Within LAK with a full core hole on r2SCAN geometries, an O atom (of a hydroxyl; neighbours In at 2.13 Å (which has 6 O), In at 2.13 Å (5 O); H at 0.972 Å; 0.97 Å from the defect) at interstitial H (charge +1; as a hydroxyl; nearest metals In at 2.6 Å, In at 2.7 Å, Zn at 2.8 Å, Zn at 3.0 Å and In at 3.1 Å) in amorphous InGaZnO4 of low density (5.53 g/cm³) (remark: such values missed their lab check; a learned potential made the glass) is found to have a shift of the onset of the O K-edge absorption (relative to the same atom without the defect) of 2.28 eV and a shift of the centroid of the O K-edge absorption (relative to the same atom without the defect) of 0.91 eV.
Within r2SCAN with half a core hole, an O atom (of a hydroxyl; neighbours Ga at 1.92 Å (which has 4 O), Ga at 1.94 Å (5 O); H at 0.990 Å; 0.99 Å from the defect) at interstitial H (charge +1; as a hydroxyl; nearest metals Ga at 2.4 Å, Ga at 2.4 Å, Ga at 2.6 Å, Ga at 2.9 Å and Ga at 2.9 Å) in amorphous gallium-zinc oxide (2:1 Ga:Zn) (remark: such values missed their lab check; a learned potential made the glass; includes a lasting rearrangement of the glass) is found to have a shift of the onset of the O K-edge absorption (relative to the same atom without the defect) of 1.85 eV and a shift of the centroid of the O K-edge absorption (relative to the same atom without the defect) of 1.33 eV.
An O atom (of a hydroxyl; neighbours Ga at 1.86 Å (which has 4 O), Zn at 2.02 Å (4 O); H at 0.986 Å; 0.99 Å from the defect) at interstitial H (charge +1; as a hydroxyl; nearest metals Ga at 2.3 Å, Ga at 2.3 Å, Zn at 2.4 Å, Ga at 2.7 Å and Zn at 3.0 Å) in amorphous Ga-Zn oxide (Ga:Zn = 1:1) was studied in LAK with a full core hole on r2SCAN geometries (remark: such values missed their lab check; a learned potential made the glass; includes a lasting rearrangement of the glass), where its shift of the onset of the O K-edge absorption (relative to the same atom without the defect) equals 1.24 eV and its shift of the centroid of the O K-edge absorption (relative to the same atom without the defect) equals 0.86 eV.
Within r2SCAN with half a core hole, an O atom (neighbours Ga at 1.82 Å (which has 4 O), Zn at 2.05 Å (4 O), Zn at 2.12 Å (5 O), In at 2.18 Å (5 O); 2.57 Å from the defect) at an O vacancy (charge 0; the missing O was bonded to 2 In and 1 Ga; nearest metals In at 1.7 Å, In at 1.8 Å, Ga at 2.4 Å, In at 3.0 Å and Ga at 3.4 Å) in amorphous In-Ga-Zn oxide (In:Ga:Zn = 3:2:1) (remark: such values missed their lab check; a learned potential made the glass) is found to have a shift of the onset of the O K-edge absorption (relative to the same atom without the defect) of -0.59 eV and a shift of the centroid of the O K-edge absorption (relative to the same atom without the defect) of -0.27 eV.
An O atom (neighbours Ga at 2.04 Å (which has 5 O), In at 2.14 Å (5 O), In at 2.26 Å (6 O), In at 2.26 Å (5 O); 2.24 Å from the defect) at an O vacancy (charge +2; the missing O was bonded to 3 In and 1 Ga; nearest metals In at 2.3 Å, In at 2.3 Å, Ga at 2.5 Å, In at 2.9 Å and Ga at 3.6 Å) in amorphous indium-gallium oxide (1:2 In:Ga) was studied in r2SCAN with a full core hole (remark: such values missed their lab check; a learned potential made the glass; includes a lasting rearrangement of the glass), where its shift of the onset of the O K-edge absorption (relative to the same atom without the defect) equals -0.01 eV and its shift of the centroid of the O K-edge absorption (relative to the same atom without the defect) equals -0.62 eV.
Within r2SCAN with a full core hole, an O atom (of a hydroxyl; neighbours Ga at 2.04 Å (which has 5 O), Zn at 2.08 Å (4 O); H at 0.979 Å; 0.98 Å from the defect) at interstitial H (charge +1; as a hydroxyl; nearest metals Ga at 2.4 Å, Zn at 2.5 Å, Zn at 2.6 Å, Zn at 2.8 Å and Ga at 2.9 Å) in amorphous gallium-zinc oxide (1:2 Ga:Zn) (remark: such values missed their lab check; a learned potential made the glass; includes a lasting rearrangement of the glass) is found to have a shift of the onset of the O K-edge absorption (relative to the same atom without the defect) of 1.07 eV and a shift of the centroid of the O K-edge absorption (relative to the same atom without the defect) of 0.29 eV.
An O atom (neighbours Ga at 1.92 Å (which has 4 O), Zn at 1.95 Å (4 O), Ga at 2.00 Å (5 O), Ga at 2.01 Å (4 O); 2.87 Å from the defect) at an O vacancy (charge 0; the missing O was bonded to 2 Ga; nearest metals Ga at 1.7 Å, Ga at 1.7 Å, Zn at 2.7 Å, Ga at 2.9 Å and Zn at 3.1 Å) in amorphous phase of In-Ga-Zn-O with 1:4:1 cation stoichiometry was studied in r2SCAN with a full core hole (remark: such values missed their lab check; a learned potential made the glass), where its shift of the onset of the O K-edge absorption (relative to the same atom without the defect) equals -0.18 eV and its shift of the centroid of the O K-edge absorption (relative to the same atom without the defect) equals 0.10 eV.
An O atom (of a hydroxyl; neighbours Zn at 2.05 Å (which has 4 O), In at 2.18 Å (6 O), In at 2.22 Å (5 O); H at 1.020 Å; 1.02 Å from the defect) at interstitial H (charge +1; as a hydroxyl; nearest metals Zn at 2.2 Å, In at 2.5 Å, Zn at 2.5 Å, In at 2.5 Å and In at 2.6 Å) in amorphous In-Ga-Zn oxide (In:Ga:Zn = 5:1:6) was studied in r2SCAN with a full core hole (remark: such values missed their lab check; a learned potential made the glass), where its shift of the onset of the O K-edge absorption (relative to the same atom without the defect) equals 1.50 eV and its shift of the centroid of the O K-edge absorption (relative to the same atom without the defect) equals 0.90 eV.